Simulation summary

Q: What does r²SCAN+rVV10//rev-vdW-DF2 give for the reaction Rh(cod)(Cp)* + H* → Rh(cod)* + CpH* on Rh(211) (cod: 1,5-cyclooctadiene) (remark: this method puts whole depositions too far uphill; the slab's lower magnetic state isn't used)?
A: The reaction energy for separately adsorbed reactants and products is -1.26 eV.

Task: estimate the transition-state theory on ωB97M-V//r²SCAN+rVV10 result for the reaction O-H* + Hf(NMe2)4 → O-Hf(NMe2)3* + HNMe2 (Hf(NMe2)4 = tetrakis(dimethylamido)hafnium) at a full inhibitor layer of dichlorodimethylsilane (bound by SiMe2Cl2 + H* → SiC2H6Cl* + HCl; 2.8 per nm²), less one molecule per cell, on amorphous SiO2 with 4.1×10¹⁴ OH/cm² (1.45 nm² cell, gas at 10 Pa) (remark: not checked against measurements; from a constrained structure, not a true saddle; one patch of a glass that a learned potential made; the slab has a lower form; with estimated vibrations).
Answer: common logarithm of the net per-site reaction rate in s⁻¹ at 150 °C, competition from other reactions ignored 3.4, common logarithm of the net per-site reaction rate in s⁻¹ at 250 °C, competition from other reactions ignored 1.8 and common logarithm of the net per-site reaction rate in s⁻¹ at 350 °C, competition from other reactions ignored 0.7

Task: estimate the r²SCAN result for interstitial F at the Σ9 (221)[1-10] symmetric tilt grain boundary in fluorite CoSi2 (0.79 solute atoms per nm²) (remark: the solute changed the boundary's structure).
Answer: closest F-Si approach 1.69 angstrom, Bader charge on the fluorine solute -0.94 e and additional expansion perpendicular to the boundary plane vs. the clean boundary -0.01 angstrom

Q: What does LAK give for Pt2ZrIn (space group Fm-3m) (r2SCAN structure) (remark: the lattice has imaginary phonons at 295 K in one or more functionals)?
A: The mean Fermi velocity v_F is 7.10 ×10⁵ m/s.

Task: estimate the rev-vdW-DF2 result for adsorbed SiHF on Ni/Si-terminated NiSi(111).
Answer: shortest Si(adsorbate)–Si(surface) bond length 2.38 angstrom, F–Si bond distance in the adsorbate 1.62 angstrom and Si–H bond distance in the adsorbate 1.50 angstrom

Task: estimate the LAK on r²SCAN geometries result for an O atom (bonded to 1 In, 1 Ga and 1 Zn at 1.81 to 2.18 Å) in amorphous InGaZnO4 quenched at 3 K/ps (defect-free, quenched sample 2) (remark: such values missed their lab check; a learned potential made the glass; the sign means little, as η is near 1).
Answer: ¹⁷O quadrupole coupling C_Q (eQV_zz/h) 3.02 MHz

Q: What does GGA-PBEsol give for the band of the Si-H stretch of SiH bonded to Ge and two Si (one mode per cell) at the reacting site before the step H* + H* → H2(g) (at the two atoms of one dimer (Si-H and Ge-H)) on slab of Si(001) with an otherwise unterminated 2×1 surface (2.4 nm² cell) (remark: not checked against measurements; rough, from few k-points)?
A: The sum of the two in-plane components of the infrared intensity per cell is 22 km/mol.

Q: What does HSE06 (partly with r²SCAN force constants) + T-matrix and Boltzmann transport give for a platinum dopant on a carbon site in β-carborundum (neutral) (remark: the same calculation in r2SCAN missed its lab check; rough, as it's largely extrapolated to long waves; from a small supercell, whose images affect the defect strongly)?
A: The k_L (300 K, defect conc. 1e21 cm⁻³) is 38.3 W/m-K.

Q: What does ωB97M-V//ωB97X-D3(BJ) give for the gas-phase dissociative electron attachment e⁻ + Mo(NtBu)(NMe2)2 → Mo(NMe2)2 + NtBu⁻ (remark: not checked against measurements; the double hybrid and the other functionals disagree; a ground state's spin is unsure)?
A: The minimum energy thermochemically required for the reaction at 0 K is 4.33 eV.

Task: estimate the PW6B95-D3(BJ)//ωB97X-D3(BJ) result for the vapor-phase ligand metathesis of SnCl2 with Si2H6 giving SnHCl and SiH3SiH2Cl (remark: not checked against measurements).
Answer: enthalpy change from reactants to products at 298 K 67.1 kJ mol⁻¹

Q: What does transition-state theory on r²SCAN+rVV10 give for the reaction Mo(cht)(CO)3 → Mo(cht)(CO)2* + CO* (Mo(cht)(CO)3 = tricarbonyl(cycloheptatriene)molybdenum) at a full inhibitor layer of pyridine (bound by pyridine → C5H4N* + ½ H2; 4.6 per nm²), less one molecule per cell, on Mo (110), bare (1.54 nm² cell, gas at 10 Pa) (remark: not checked against measurements; a spectator ligand has slipped on or left its metal; from a constrained structure, not a true saddle; the inhibitors move aside, over an unknown barrier; the top may be a constrained point on the way into the layer; with estimated vibrations)?
A: The common logarithm of the net per-site reaction rate in s⁻¹ at 150 °C, competition from other reactions ignored is -9.7, the common logarithm of the net per-site reaction rate in s⁻¹ at 250 °C, competition from other reactions ignored is -8.5 and the common logarithm of the net per-site reaction rate in s⁻¹ at 350 °C, competition from other reactions ignored is -7.7.

Q: What does r²SCAN give for GaAs (F-43m) with Si on 3.12% of the Ga sites (6.9×10²⁰ cm⁻³) (periodic array of neutral dopants, at the undoped r2SCAN lattice, no spin-orbit coupling) (remark: the same calculation in HSE06 missed its lab check)?
A: The calculated change in E_g on adding as many electrons to the undoped host in jellium is -0.004 eV.

Q: What does ωB97X-D3(BJ) give for gaseous tBuNHNH2⁺ (doublet, cation of: tert-butylhydrazine)?
A: The r(C–H) is 1.101 angstrom, the minimum C-C bond length is 1.529 angstrom, the longest bond distance R(C–C) is 1.535 angstrom, the r(C–N) is 1.494 angstrom, the r(N–H) is 1.013 angstrom and the separation between the nitrogen atoms is 1.312 angstrom.

Q: What does PBE0-D3(BJ)//ωB97X-D3(BJ) give for the gas-phase dissociative electron attachment e⁻ + GeCp(OH) → GeCp + OH⁻ (remark: not checked against measurements)?
A: The minimum energy thermochemically required for the reaction at 0 K is 2.62 eV.

Task: estimate the r²SCAN on HSE06 geometries result for a ruthenium dopant on a zinc site in B4 zinc monoxide (charge +3, spin 1/2, about Cs symmetry, nucleus: O with 1 Ru at 2.01 Å and 3 Zn at 2.06 to 2.08 Å, 2.01 Å from the atom with the most spin).
Answer: ¹⁷O nuclear quadrupole coupling e²Qq/h -3.55 MHz and integrated spin magnetization in the atom's Voronoi volume 0.055 electrons

Task: estimate the transition-state theory on r²SCAN+rVV10 result for the reaction O-H* + O-Hf(C5H5)(NMe2)2* → (O)2Hf(C5H5)(NMe2)* + HNMe2 (later ligand exchange; following O-H* + HfCp(NMe2)3 → O-Hf(C5H5)(NMe2)2* + HNMe2; the grafted Hf is bonded to one O and one OH of the surface) on hydroxylated h-La2O3(0001) with 10.0 OH/nm² (1.20 nm² cell) (remark: this method missed its lab check on barriers; the products lie above the transition state).
Answer: lg(k/s⁻¹) at 100 °C 10.5, lg(k/s⁻¹) at 200 °C 11.0, lg(k/s⁻¹) at 300 °C 11.3 and lg(k/s⁻¹) at 400 °C 11.6

Q: What does harmonic transition-state theory on optB88-vdW//rev-vdW-DF2 give for CH2CCHCCH2(a) → CH2CCHCCH(a) + H(a) on RhAl(110)-Al/Rh (remark: the same calculation in rev-vdW-DF2 missed its lab check on barriers; the barrier may be far too high, as the path may not begin at the reactant's lowest pose)?
A: The 200 °C forward rate constant, log10(k/s⁻¹) is 3.7, the 300 °C forward rate constant, log10(k/s⁻¹) is 5.4, the 400 °C forward rate constant, log10(k/s⁻¹) is 6.6 and the log10 of the reverse rate constant in s⁻¹ at 300 °C, per site at unit coverages is 7.0.

Task: estimate the r²SCAN result for an In atom (bonded to 5 O; to 6 O without the defect; 2.46 Å from the defect) at an O vacancy holding one H (charge -1; as H on metal; the missing O was bonded to 3 In and 1 Zn; nearest metals In at 1.7 Å, In at 2.3 Å, In at 2.5 Å, In at 2.5 Å and Zn at 3.5 Å) in amorphous ternary oxide containing indium and zinc in a mole ratio of 1 to 1 (remark: not checked against measurements; a learned potential made the glass; it may ionize in a larger cell; metals trap two of the electrons, and in HSE06 such forms are almost never as stable as charge +1; without the cell's charged background, about 0.2 eV higher per unit of positive charge; with the core hole its sign may differ).
Answer: initial-state ΔBE(In 1s) vs. the In mean in the defect-free film 0.12 eV and ΔE_B(In 1s, initial state) with respect to the same site in the defect-free cell 0.25 eV

Q: What does ωB97X-D3(BJ) give for gaseous SnCl(OH)2⁻ (singlet, anion of: chlorodihydroxotin)?
A: The interatomic distance d(Sn-Cl) is 2.534 angstrom, the center-to-ligand d_min(Sn–O) is 2.032 angstrom, the longest centre–ligand distance r_max(Sn–O) is 2.045 angstrom, the narrowest Cl–Sn–O angle is 89 deg, the maximum Cl-Sn-O angle is 97 deg and the angle O-Sn-O is 95 deg.

Q: What does DD-r²SCAN + one-dimensional multiphonon theory with HSE06 coupling give for a substitutional molybdenum atom in cubic diamond (carbon) (net spin 0 μB at charge +2 and 1 μB at charge +1) (remark: such values missed their lab check badly, and real capture can be far faster)?
A: The direct MPE hole capture cross section at 300 K (initial charge +1) is 1.2e-23 cm².

Task: estimate the LDA on r²SCAN+rVV10 geometries result for a free-standing ZrO2 slab (parent phase: polar orthorhombic Pca21, orientation: (001), cation layers: 8) (polar axis c, with 1 × (OH⁻ added on the positive face and H⁺ added on the negative face) per 27 Å² cell) (remark: not checked against measurements; rough, as the bare film leaves this phase).
Answer: ΔE per surface charge pair added by H2O uptake, vs. the bare slab (negative if favorable) -1.935 eV

Q: What does harmonic transition-state theory on rev-vdW-DF2 give for the elementary step CCCCC* → CCCC* + C* on NiSi2(111) with Si termination (remark: this method missed its lab check on barriers; the surface itself rearranges)?
A: The 200 °C forward rate constant, log10(k/s⁻¹) is -6.1, the 300 °C forward rate constant, log10(k/s⁻¹) is -2.9, the 400 °C forward rate constant, log10(k/s⁻¹) is -0.7 and the log10 of the reverse rate constant in s⁻¹ at 300 °C, per site at unit coverages is 7.8.

Q: What does r²SCAN+rVV10 give for polar orthorhombic (Pca21) ZrO2 with Al on 3.12% of the cation sites, Y on 3.12% of the cation sites and compensating vacancies on 1.56% of the O sites (stress-free, one quasi-random Zr30AlYO63 cell, uniform polarization reversal with the polar and spacer layers swapping roles) (remark: this method missed its lab check; real films switch at far lower fields)?
A: The theoretical intrinsic coercivity from the steepest slope of the polarization-reversal path, forward is 6.7 MV/cm and the intrinsic coercive field for backward switching, from the steepest slope of the energy path is 4.8 MV/cm.

Task: estimate the rev-vdW-DF2//r²SCAN+rVV10 result for the etch step *TaCl3 + *Cl → TaCl4(g) (the Ta is an adatom, and takes Cl from the terrace) on Ta(110) with 0.8 Cl/nm² on the terrace (1.23 nm² cell) (remark: not checked against measurements; its electronic state is in doubt; the open-shell product is less sure).
Answer: E_des(product) 4.48 eV

Task: estimate the r²SCAN result for fcc Cu(111) with one surface Cu vacancy per cell (89 Å² surface cell) (remark: not checked against measurements).
Answer: fraction of reflected electrons with conserved in-plane wavevector 0.81 and interband reflection fraction for electrons 0.00

Task: estimate the binary-encounter-Bethe (BEB) theory on Hartree-Fock orbitals with an ωB97M-V threshold result for gaseous AlO2 (name: aluminium dioxide) (remark: not checked against measurements).
Answer: electron collisional ionisation rate coefficient in a Maxwellian plasma with kT_e = 2 eV 1.1e-16 m³/s, electron collisional ionisation rate coefficient in a Maxwellian plasma with kT_e = 3 eV 9.5e-16 m³/s, electron collisional ionisation rate coefficient in a Maxwellian plasma with kT_e = 5 eV 6.6e-15 m³/s and electron collisional ionisation rate coefficient in a Maxwellian plasma with kT_e = 10 eV 3.6e-14 m³/s

Task: estimate the ωB97X-D3(BJ) result for gaseous RuCl2(CO)3⁻ (doublet, anion of: tricarbonyldichlororuthenium).
Answer: Ru(center)–Cl(ligand) distance 2.416 angstrom, center-to-ligand d_min(Ru–C) 1.867 angstrom, longest centre–ligand distance r_max(Ru–C) 1.934 angstrom, smallest C–Ru–C bond angle 93 deg, θ_max(C–Ru–C) 95 deg and narrowest C–Ru–Cl angle 86 deg

Q: What does r²SCAN+rVV10 give for SiH3 on NH-terminated TiN(111), with 1 ML NH in the next-layer N sites (coverage 1.08 per nm², intact) (remark: an idealized termination)?
A: The distortion energy of the surface on adsorption is 1.51 eV, the distortion energy of the adsorbate, E_dist,ads is 0.05 eV, the interaction energy between the distorted adsorbate and distorted surface is -3.37 eV, the non-local dispersion part of the adsorption energy is -0.22 eV, the ΔZPE of adsorption is 0.15 eV and the highest harmonic wavenumber of the adsorbate is 2200 cm^-1.

Q: What does r²SCAN give for an O atom (bonded to 2 In and 1 Zn; to 2 In and 2 Zn without the defect; 1.77 Å from the defect) at interstitial H (charge -1; as a hydroxyl; nearest metals Zn at 2.6 Å, In at 2.8 Å, In at 2.9 Å, In at 3.1 Å and In at 3.1 Å) in amorphous phase of In-Ga-Zn-O with 5:1:3 cation stoichiometry (remark: not checked against measurements; a learned potential made the glass; metals trap two of the electrons, and in HSE06 such forms are almost never as stable as charge +1; includes a lasting rearrangement of the glass; without the cell's charged background, about 0.2 eV higher per unit of positive charge; with the core hole its sign may differ)?
A: The initial-state ΔBE(O 1s) vs. the O mean in the defect-free film is -0.33 eV and the ΔE_B(O 1s, initial state) with respect to the same site in the defect-free cell is -0.20 eV.

Task: estimate the r²SCAN result for a selenium dopant on an arsenic site in CuAu-ordered Ga0.5Al0.5As (an ordered alloy).
Answer: Q_Bader(Se), q = +1 -1.23 e

Q: What does r²SCAN+rVV10 give for a tin dopant on a boron site in h-boron nitride (space group P63/mmc)?
A: The number of unpaired electrons in the +1 charge state is 0.0, the number of unpaired electrons in the 0 charge state is 1, the number of unpaired electrons in the -1 charge state is 0.0 and the Sn local moment for q = 0 (PAW sphere) is 0.35 Bohr magnetons.

Q: What does ωB97M(2)//PBE0-D3(BJ) give for the gas-phase reaction CFCl3 → CCl3 + F?
A: The DH_298 (bond dissociation enthalpy) is 438.6 kJ mol⁻¹.